DFT results

Ba3 Bi4 Br8 I4 Sr9(11-1) in C2, monoclinic was studied in r²SCAN, where its surface energy γ equals 0.27 J/m^2.
Within r²SCAN, Co8 Ge1(301) in I4/mmm, tetragonal is found to have a surface energy γ of 1.97 J/m^2.